Computed values

Crystal  Space group  System  Method  Remark  Result
Sc₂InN₃  Immm  neutral In vacancy, 30-atom simulation cell  GGA-PBEsol  doubtful: the moment doesn't fit the electron count, so bands are partly filled on this k-mesh  theoretical widest gap near the Fermi level 1.139 eV; theoretical gap between filled and empty levels 0.000 eV
InGa3P2Sb2  Fmm2  -  GGA-PBE  doubtful: it includes the strain energy of another functional's geometry  formation energy -0.19 eV/atom
BaScGa8  C2/m  -  MACE-MPA-0 (machine-learned potential)  -  formation energy -0.34 eV/atom
ordered Ge₀.₅Sn₀.₅SiHfN₄  Pm  -  HSE03  -  theoretical band gap 2.96 eV
calcium nitride bromide  R3̄m  -  PBE+D3  -  theoretical band gap 2.53 eV
InGa5P6  P3m1  Cd substituting for Ga (site 3 of 5), 1 in 15  PET-OMat-S (machine-learned potential)  -  substitution energy 1.12 eV
SnGe₂SeTe₂  P3m1  neutral Sn vacancy, relative to the pure elements, supercell of 24 atoms  DFT-LDA  doubtful  formation energy 0.93 eV
TiWAl6  C2/m  Ga substituting for Al (next to 8 Al, 2 Ti and 2 W), 1 in 18  LAK  doubtful: it includes the strain energy of another functional's geometry  substitution energy 0.16 eV
α-hafnium nitride bromide  -  neutral N-on-Br antisite, relative to the pure elements, supercell of 24 atoms  PBE+D3(BJ)  -  formation energy 5.42 eV
Cr₂FeCoO₆  R3  -  GGA-PBEsol  -  volume 9.3 Å³/atom
BiSbTe₃  C2/m  2D slab, 2L  HSE06@PBE  -  electron affinity 4.21 eV
Mo4S7Se  P3m1  Br substituting for S (site 5 of 7), 3.57% Br  DFT-LDA  doubtful  net spin moment of the cell 0.005 μB; largest spin moment on one atom 0.002 μB